InGa2N3 in I-4m2 / GFN1-xTB (tight binding) / atomic volume 14.2 Å³/atom
In2GaAlN4 in Cm / PBEsol / atomic volume 13.1 Å³/atom